DFT results

formula	space group	system	theory	remark	result
InGaZnO₄ in the amorphous phase	-	Ga atom (bonded to 4 O at 1.83 to 1.89 Å), quenched, defect-free, sample ID 3	DFT (r2SCAN)	such values missed their lab check; a learned potential made the glass	quadrupole coupling C_Q of ⁷¹Ga 18.3 MHz; field-gradient asymmetry η 0.18
rock salt YS	-	-	hybrid DFT (HSE06)	not checked against measurements	product ρλ of resistivity and mean free path (constant mean free path) 10.0 ×10⁻¹⁶ Ω m²
amorphous SiO₂ with one OH group per six Si atoms (Si₃₆O₇₅H₆ model)	-	one triplet O2 molecule, at the bottleneck of one simulation cell, in a ring of 11 Si and 11 O, centered 1.69 Å from the nearest atom of the unperturbed glass, shortest O–O contact 2.45 Å	r2SCAN+rVV10	the glass is a bond-switching model; the search can miss sites where the gas takes an electron or reacts	length of the hop over the barrier 2.9 Å; largest net move of an atom of the glass in the hop over the barrier 0.6 Å; barrier of that single hop from its shallower side (at coarser settings) 0.16 eV; barrier of that single hop from its deeper side (at coarser settings) 0.67 eV
bare Ru(0001)	-	reaction Ta(NMe2)5 → Ta(NMe2)4* + NMe2* (dissociative adsorption), 1.01 nm² cell	RPBE//r2SCAN+rVV10	not checked against measurements; other bonds change too	reaction energy (from the separated reactants to the product) 2.24 eV
removal of one chlorine atom from an isolated ReCl₂ molecule to leave ReCl	-	-	CCSD(T)//ωB97X-D3(BJ)	not checked against measurements; includes a large, rough spin-orbit shift; a ground state's spin is unsure	bond dissociation energy at 0 K 4.42 eV
c-In₂O₃	-	hydrogen-vacancy pair (Hᵢ–V_In), charge -1, spin 1/2, on the In site with 6 O at a mean 2.19 Å, about C1 symmetry, nucleus: O with 1 H at 2.05 Å and 3 In at 2.14 to 2.15 Å, 2.98 Å from the atom with the most spin	r2SCAN on HSE06 geometries	this charge is never the stable one; in a test radical the isotropic part was over 25% off the all-electron value	isotropic ¹⁷O hyperfine coupling a -7.25 MHz; axial ¹⁷O hyperfine coupling b (A∥ = a + 2b) -7.67 MHz
wurtzite GaN	P63mc	O on N's site next to a vacancy of N, charge 0, atom: N with 4 Ga at 1.93 to 1.97 Å, 3.2 Å from the defect	DFT (r2SCAN)	-	Bader charge of N (ground state) -1.61 e; change in the Bader charge of N (from the perfect crystal) 0.00 e
SiCl₂I₂ on the Si-terminated (111) surface of NiSi₂	-	-	rev-vdW-DF2	-	Cl-Si bond length within the adsorbate 2.05 Å; Si-I bond length within the adsorbate 2.45 Å
hydroxylated monoclinic ZrO₂ (1̄11) surface with a bridging OH density of 4.5 nm⁻²	-	MoCl5 adsorbed on a full inhibitor layer of acetylacetone (enol) (bound by Hacac + OH* → C5H7O2* + H2O; 3.0 per nm²), less one molecule per cell,, surface cell area 1.33 nm²	HSE06-D3(BJ)//r2SCAN+rVV10	not checked against measurements; the reference layer relaxed to a lower form	molecular adsorption energy (negative if bound) -0.85 eV
gaseous TiCpMe3	-	name: (cyclopentadienyl)trimethyltitanium	ωB97X-D3(BJ)	-	zero-point energy 5.167 eV
gas-phase dissociation Mg(iPr)Cl⁻ → Mg(iPr) + Cl⁻	-	-	ωB97M-V//ωB97X-D3(BJ)	not checked against measurements	dissociation energy at 0 K 1.80 eV
Sc-doped wurtzite GaN with Sc on 33.3% of cation sites, filling adjacent (0001) planes one after another	-	Ga₃₂Sc₁₆N₄₈ periodic cell, no epitaxial constraint, relaxed lattice	r2SCAN+rVV10	not checked against measurements	static permittivity perpendicular to c (at fixed strain) 10.92; static permittivity along c (at fixed strain) 11.81
gaseous Sn(NEtMe)3	-	name: tris(ethylmethylamido)tin	r2SCAN-D4//ωB97X-D3(BJ)	not checked against measurements	vertical ionization energy 6.20 eV; vertical electron affinity 1.25 eV; adiabatic electron affinity 2.13 eV; anion vertical detachment energy 2.33 eV
10-cation-layer free-standing (112̄0) slab of hexagonal wurtzite AlN (P63mc)	-	pristine surfaces, ε_biaxial = -2%	LDA on r2SCAN+rVV10 geometries	not checked against measurements	surface energy (mean of both faces, relative to the equally strained crystal) 2.70 J/m2; energy relative to the bulk wurtzite (P63mc) phase without strain 447.9 meV per cation; energy of the equally strained crystal that it was cut from relative to the bulk wurtzite (P63mc) phase without strain 15.1 meV per cation; magnitude of the difference between its faces' vacuum levels 0.00 eV
F⁻ production by DEA to gas-phase SiHFBr₂ with SiHBr₂ as the neutral fragment	-	-	CCSD(T)//ωB97X-D3(BJ)	not checked against measurements	thermochemical threshold energy at 0 K 3.20 eV
oxygen vacancy in amorphous Ga–Zn–O (Ga:Zn = 1:2)	-	S6 (156-atom structural model)	HISS + transition-state theory with r2SCAN prefactors	a learned potential made the glass; not checked against measurements	activation energy of the defect's diffusivity (charge +2, 100 to 400 °C) 1.10 eV; log10 of the diffusivity's Arrhenius prefactor in cm²/s (charge +2, 100 to 400 °C) -1.8
NiAs-type PtPb	-	relaxed using the r2SCAN functional	r2SCAN+SOC + Boltzmann transport with a constant relaxation time	the same calculation in r2SCAN missed its lab check on Hall coefficients for a constant mean free path; the mean Hall coefficient's sign depends on the scattering that is assumed	ordinary weak-field Hall coefficient at 295 K (negative if electron-like) (field along a) 0.138 ×10⁻¹⁰ m³/C; ordinary weak-field Hall coefficient at 295 K (negative if electron-like) (field along c) -0.285 ×10⁻¹⁰ m³/C; ordinary weak-field Hall coefficient at 295 K (negative if electron-like) (averaged over directions) -0.003 ×10⁻¹⁰ m³/C
diamond (C)	-	cobalt substitutional (CoC), charge-state-specific ground-state geometry	hybrid DFT (HSE06)	-	relaxation volume (charge 0) 7.7 Å³; slope of the formation energy with tensile biaxial strain in the (001) plane (charge 0, minimum over orientations) -462 meV/%; slope of the formation energy with tensile biaxial strain in the (001) plane (charge 0, maximum over orientations) -366 meV/%; slope of the formation energy with tensile strain under uniaxial stress along [110] (charge 0, minimum over orientations) -306 meV/%; slope of the formation energy with tensile strain under uniaxial stress along [110] (charge 0, maximum over orientations) -152 meV/%
hexagonal Ti	P6₃/mmc	randomly located boron interstitial defects (B_i), 3.1 defects per 100 lattice sites, static lattice, directionally averaged	LDA + Kubo-Greenwood on PBEsol geometries	not checked against measurements	residual resistivity 80.8 μΩ cm; residual resistivity per defect concentration 26 μΩ cm per % of sites
surface reaction WOBr_ads → WBr_ads + O_ads on single-crystal W(110)	-	-	RPBE//rev-vdW-DF2	this method puts whole depositions too far uphill	reaction energy (each species adsorbed separately) -0.02 eV
Si-substituted AlN in the zinc blende structure, 12.5% of cation sites, charge-balanced by empty cation sites (4.17% of cation sites)	-	zero stress, one Al₄₀Si₆N₄₈ special quasirandom structure (SQS)	HSE06 on r2SCAN+rVV10 geometries	not checked against measurements	energy relative to the wurtzite phase 54.8 meV per formula unit
2H-MoSe₂	-	carbon replacing selenium (CSe)	DD-RSH-CAM	-	zero phonon line (hole capture at charge -1) 0.83 eV; relaxation energy (hole capture at charge -1) 0.08 eV; emission peak if radiative (hole capture at charge -1) 0.75 eV; emission width at 300 K (hole capture at charge -1) 0.15 eV
dissociation of CClI₂⁻ into CI₂⁻ and Cl in the gas phase	-	-	ωB97M-V//ωB97X-D3(BJ)	not checked against measurements	dissociation energy at 0 K 3.24 eV
the gas-phase dissociative ionization e⁻ + Mo(NtBu)2Cl2 → Mo(NtBu)Cl2 + NtBu⁺ (rearranged) + 2 e⁻	-	-	PBE0-D3(BJ)//ωB97X-D3(BJ)	not checked against measurements; the double hybrid and the other functionals disagree	thermochemical threshold energy at 0 K 10.21 eV
tetragonal LaZn₂Al₂	I4/mmm	relaxed using the r2SCAN functional	PBEsol + Boltzmann transport with a constant mean free path	the same calculation in r2SCAN missed its lab check	apparent carrier density from the size of the mean Hall coefficient at 295 K 1.03 ×10²² cm⁻³; Hall mobility at 295 K per nm of mean free path 3.46 cm²/(V s)
fcc Cu(110) / fcc Rh(110) interface	-	from bottom to top, interface supercell of 9:8 surface cells, strain no more than 0.1%, close-packed rows 19° off those of the crystal before	DFT (PBEsol)	the same calculation in r2SCAN missed its lab check; an idealized interface	work of adhesion (between the lower Cu and the upper Rh) 3.45 J/m²
clean (0001) facet of Co	-	reaction aniline → NHPh* + H* (by N-H scission), surface cell area 0.84 nm²	optB88-vdW//r2SCAN+rVV10	r2SCAN+rVV10 missed its lab check on barriers	activation barrier (from the adsorbed state) 0.85 eV; transition-state energy (relative to the separated reactants) -0.77 eV
single W adatom at a close-packed step on vicinal Ag(100)	-	-	transition-state theory on RPBE with r2SCAN+rVV10's prefactor	the same calculation in r2SCAN+rVV10 missed its lab check on barriers; the adatom is metastable, as it's lower once it enters or rearranges the surface	rate per path of descending the step by a hop (25 °C) 0.34 s⁻¹; rate per path of descending the step by a hop (100 °C) 130 s⁻¹; rate per path of descending the step by a hop (250 °C) 120000 s⁻¹; rate per path of descending the step by a hop (400 °C) 5.1e+06 s⁻¹
alpha-quartz SiO₂	-	hydrogen-vacancy pair (Hᵢ–V_O), q = 0, S = 1/2, approximately C1 symmetry	r2SCAN on HSE06 geometries	this charge is never the stable one	net spin on all the H atoms 0.00 electrons; net spin on all the O atoms 0.36 electrons; net spin on all the Si atoms 0.64 electrons
reactant complex of the gas-phase abstraction Rh(MeCp)(chd) + H → Rh(cyclo[C(CH2)CHCHCHCH])(chd) + H2	-	doublet; chd: 1,3-cyclohexadiene	ωB97M-V//ωB97X-D3(BJ)	not checked against measurements	enthalpy at 298 K relative to the separated reactants -114.3 kJ/mol
GaAs	-	vacancy-oxygen pair (VGa–OAs), charge -1, spin 1/2, about Cs symmetry, nucleus: As with 4 Ga at 2.45 to 2.47 Å, 4.16 Å from the atom with the most spin, mean of 2 alike, the lower in isotropic coupling's size of 2 such	hybrid DFT (HSE06)	-	net spin on the atom (in its Voronoi cell) 0.021 electrons; net p spin on the atom (in its PAW sphere) 0.012 electrons
gas-phase reaction [Al(OEt)3]2 → 2 Al(OEt)3	-	-	ωB97M-V//PBE0-D3(BJ)	not checked against measurements	dissociation enthalpy at 298 K 281.3 kJ/mol; Gibbs energy of reaction at 298 K and 1 bar 215 kJ/mol; Gibbs energy of reaction at 500 K and 1 bar 170 kJ/mol; Gibbs energy of reaction at 700 K and 1 bar 125 kJ/mol